Simulation summary

compound, system, method, CBM depth below vacuum [eV], expt.
hexagonal cadmium(II) sulfide(112̄0), 4.2 Å thick film, HSE06@PBE, 3.6, CdS (P63mc): electron affinity = 4.5 eV